| Crystal | Symmetry | Functional | Remark | Energy relative to the composition-weighted average of Tl₂ZrBr₆ and Cs₂ZrBr₆ in their R3̄ forms [meV atom⁻¹] |
|---|---|---|---|---|
| cesium thallium zirconium bromide (CsTlZrBr₆) | R3 | rVV10 | doubtful: the cell and its end members may not have kept one structure | 7.211 |